Simulation summary

r2SCAN gives an In atom (bonded to 6 O at 2.08 to 2.53 Å) in a-InGaZnO$_4$ (cooling rate 270 K/ps) (no defects, quench #2) (remark: such values missed their lab check, which had only other elements; a learned potential made the glass) a ¹¹⁵In quadrupole coupling C_Q (eQV_zz/h) of -228 MHz and an asymmetry parameter η of the electric field gradient tensor of 0.40.